Calculated properties

compound, symmetry, functional, result
Sc₂Cr₄Si₅, "Ibam, no. 72", r2SCAN, plasma frequency 1.50 eV; rms Fermi velocity 1.49 ×10⁵ m/s; resistivity times mean free path 34.7 ×10⁻¹⁶ Ω m²; lowest plasma frequency 1.01 eV; highest plasma frequency 2.11 eV; resistivity times mean free path along best axis 18.3 ×10⁻¹⁶ Ω m²
Na8CmO6, P-1, r2SCAN shifted to the HSE06 gap, refractive index at 589 nm (at 33° from c) 1.25; refractive index at 589 nm (at 59° from a) 1.50; refractive index at 589 nm (at 45° from b) 1.62